compound & system & theory & remark & adsorption energy penalty vs. the clean surface (positive = weaker binding) [eV] \\
\hline
SiHI2 adsorbed on Co/Si-terminated CoSi(100) precovered with 0.6 iPr-dad per nm² & 1.56 nm² cell, iPr-dad: 1,4-diisopropyl-1,4-diazabutadiene & RPBE//rev-vdW-DF2 & the same calculation in rev-vdW-DF2 missed its lab check on clean surfaces; an adsorbed state may be short-lived; the clean surface's cell may differ in width & 0.22 \\
SiH3N(CH3)2 adsorbed on Si-terminated Mo3Si(110) precovered with 16.3 O per nm² & 1.35 nm² cell & optB88-vdW//rev-vdW-DF2 & the same calculation in rev-vdW-DF2 missed its lab check on clean surfaces; the surface itself rearranges; the layer rearranges into a lower form than its reference; it may split as it lands; the search may have missed a lower arrangement of the layer; may include a further rebuilding of the surface; it binds differently on the clean surface & -0.40 \\
RhCl(CO)2 adsorbed on Si-terminated MnP-type RhSi(011) (axes b < a < c) precovered with 7.6 CH3 per nm² & 1.58 nm² cell & r2SCAN+rVV10//rev-vdW-DF2 & the same calculation in rev-vdW-DF2 missed its lab check on clean surfaces; the surface itself rearranges; the layer rearranges into a higher form than its reference, and a lower one may exist; it may split as it lands; the search may have missed a lower arrangement of the layer & 1.68 \\
HCHO on the (0001) face of ruthenium precovered by 1,3-cyclohexadiene at 1.9 per nm² & 1.59 nm² cell, chd: 1,3-cyclohexadiene & r2SCAN+rVV10//rev-vdW-DF2 & the same calculation in rev-vdW-DF2 missed its lab check on clean surfaces; the clean surface's cell may differ in width & 0.04 \\
HCOO adsorbed at Ir(111) with 2.5 nm⁻² of pre-adsorbed Me-amd & 1.61 nm² cell, Me-amd: N,N'-dimethylacetamidinate & r2SCAN+rVV10//rev-vdW-DF2 & the same calculation in rev-vdW-DF2 missed its lab check on clean surfaces; the clean surface's cell may differ in width & 0.02 \\
Co(EtCp)2 adsorbed on Si-terminated CoSi2(111) precovered with 2.7 N(CH3)2 per nm² & 1.49 nm² cell & RPBE//rev-vdW-DF2 & the same calculation in rev-vdW-DF2 missed its lab check on clean surfaces; includes a transfer of charge that depends on the cell, and is probably overstated & 1.15 \\
Pt(CH3)2(CO)2 adsorbed on Si-terminated PtSi(011) (axes b < a < c) precovered with 3.8 CH3 per nm² & 1.58 nm² cell & optB88-vdW//rev-vdW-DF2 & the same calculation in rev-vdW-DF2 missed its lab check on clean surfaces; it may split as it lands & 0.04 \\
MoO2(acac)2 on Mo(321) with 7.8 O/nm² preadsorbed & 1.67 nm² cell, acac: acetylacetonate & r2SCAN+rVV10//rev-vdW-DF2 & the same calculation in rev-vdW-DF2 missed its lab check on clean surfaces; an adsorbed state may be short-lived; it binds differently on the clean surface & 3.66 \\
atomic H adsorbed on Al/Ni-terminated NiAl(110) precovered with 1.2 iPr-amd per nm² & 1.64 nm² cell, iPr-amd: N,N'-diisopropylacetamidinate & r2SCAN+rVV10//rev-vdW-DF2 & the same calculation in rev-vdW-DF2 missed its lab check on clean surfaces; the clean surface's cell may differ in width & -0.07 \\
SiH4* on TaSi2(10-12) (Si-terminated) with 15.7 F per nm² pre-adsorbed & 1.53 nm² cell & optB88-vdW//rev-vdW-DF2 & the same calculation in rev-vdW-DF2 missed its lab check on clean surfaces; the surface itself rearranges; the layer rearranges into a lower form than its reference; an adsorbed state may be short-lived; it may split as it lands; the layer has a lower arrangement that the search missed; the search may have missed a lower arrangement of the layer; may include a further rebuilding of the surface; the clean surface was searched harder than the layer; it binds differently on the clean surface & 0.30 \\
AlH(CH3) adsorbed on Al-terminated θ-CuAl2(001) precovered with 1.1 iPr-amd per nm² & 1.83 nm² cell, iPr-amd: N,N'-diisopropylacetamidinate & RPBE//rev-vdW-DF2 & the same calculation in rev-vdW-DF2 missed its lab check on clean surfaces; the clean surface's cell may differ in width & 0.29 \\
SiH3N(CH3)2 adsorbed at Ni/Si-terminated NiSi(111) with 1.3 nm⁻² of pre-adsorbed iPr-amd & 1.54 nm² cell, iPr-amd: N,N'-diisopropylacetamidinate & r2SCAN+rVV10//rev-vdW-DF2 & the same calculation in rev-vdW-DF2 missed its lab check on clean surfaces; an adsorbed state may be short-lived; it may split as it lands; the clean surface's cell may differ in width & 0.56 \\
Rh(EtCp)(CO)2 adsorbed on Rh(111) precovered with 10.2 H per nm² & 1.57 nm² cell & rev-vdW-DF2 & this method missed its lab check on clean surfaces; it may split as it lands & 0.26 \\
Al(C2H5)3 adsorbed on aluminum-terminated RuAl(100) with a precoverage of 2.5 ethylcyclopentadienyl per nm² & 1.61 nm² cell & optB88-vdW//rev-vdW-DF2 & the same calculation in rev-vdW-DF2 missed its lab check on clean surfaces; the clean surface's cell may differ in width; it binds differently on the clean surface & 0.68 \\
SiH3CH3 adsorbed on Si-terminated C54-TiSi2(111) precovered with 3.7 N(CH3)2 per nm² & 1.36 nm² cell & optB88-vdW//rev-vdW-DF2 & the same calculation in rev-vdW-DF2 missed its lab check on clean surfaces; it binds differently on the clean surface & 0.02 \\
MoBr4* on CH3-precovered Si-terminated t-MoSi2(112) (6.5 CH3 per nm²) & 1.24 nm² cell & rev-vdW-DF2 & this method missed its lab check on clean surfaces; the surface itself rearranges; the layer rearranges into a higher form than its reference, and a lower one may exist; an adsorbed state may be short-lived; it may split as it lands; the layer has a lower arrangement that the search missed; may include a further rebuilding of the surface; it binds differently on the clean surface & 2.87 \\